Calculated properties

* diffusion of the Al self-interstitial along the Σ9 (221)[1-10] symmetric tilt grain boundary in CsCl-type RuAl: DFT (r2SCAN) (remark: not checked against measurements; a path might leave an antisite behind; may depend on the cell's width; the defect's lowest form includes an antisite, and might come apart) lowest-direction migration energy relative to bulk 2.17 eV, migration barrier in the easiest direction minus the bulk's, plus the segregation energy -2.82 eV